When ordered In₀.₄Al₀.₆P₀.₆As₀.₄ (R3m) is calculated with r2SCAN meta-GGA, the mean atomic volume is 23.5 Å^3/atom.
We ran GGA-PBEsol on CaCo2Si2 (I4/mmm) (+2.4% biaxial strain in the (001) plane) and found that its mean atomic volume is 14.9 Å^3/atom.
We ran GGA-PBEsol on ZrMo₃B₄ (Pmm2) and found that its mean atomic volume is 10.8 Å^3/atom.
When InBN₂ (P4̄m2) (biaxially strained by +1.5% in the (110) plane) is calculated with r2SCAN meta-GGA, the mean atomic volume is 10.2 Å^3/atom.